* the second intermediate in the aqueous cleavage of the Ge-O bond of GeCl(OH)2-OGeH3 (a cluster model of GeO2) by H3PO4, 3 further explicit waters, etchant at 1 mol/L, associative path; at this point: adduct: ωB97M-V/SMD//B3LYP-D4 Ge-O Wiberg bond order (bond to the leaving group) 0.42, intrinsic atomic orbital charge on the central Ge 1.61 e, intrinsic atomic orbital charge on the leaving O -0.78 e
* Pd (single atom) / free-standing 1L h-BN with one V_N: RPBE on r²SCAN+rVV10 geometries (remark: the same calculation in r2SCAN+rVV10 missed its lab check) binding energy (at its deepest site, against the free atom, positive if bound) 3.82 eV, energy relative to the free atom (at the transition state for passing through) 0.14 eV, energy relative to an adatom on the pristine sheet (at its deepest site) -3.34 eV, energy relative to an adatom on the pristine sheet (at the transition state for passing through) 0.62 eV
* gas-phase ion-pair formation e⁻ + SnH3Me → SnH3⁺ + CH3⁻ + e⁻: PBE0-D3(BJ)//ωB97X-D3(BJ) (remark: not checked against measurements) thermochemical threshold energy at 0 K 10.54 eV
* hydrolysis of the Ge–Si bond in the SiGe cluster model GeH3-SiH3 by H2O in aqueous solution, neat H₂O, direct path not via an adduct, 3 added explicit H₂O: r²SCAN-D4/SMD//B3LYP-D4 (remark: this method missed its lab check) Gibbs energy of the reactant complex relative to the separated reactants (25 °C) 21.5 kJ/mol, Gibbs energy of the first transition state relative to the separated reactants (Ge-O forms and Ge-Si breaks, 25 °C) 195.5 kJ/mol, Gibbs energy of the intermediate relative to the separated reactants (with the bond broken and a new group on the center, 25 °C) 172.5 kJ/mol, Gibbs energy of the product complex relative to the separated reactants (25 °C) 19.3 kJ/mol